Within DFT-r2SCAN, the neutral point defect V(Ga) (site 1 of 3) in Y-Ru-Pt-Ga compound Y2RuPt3Ga4 in P-4m2, tetragonal (supercell size: 30 atoms) is found to have a density of states within about 0.4 eV of the Fermi energy of 0.466 states/eV per atom.
Sc2SeS in P63/mmc, hexagonal was studied in DFT-HSE06, where its density of states within about 0.4 eV of the Fermi energy equals 0.297 states/eV per atom.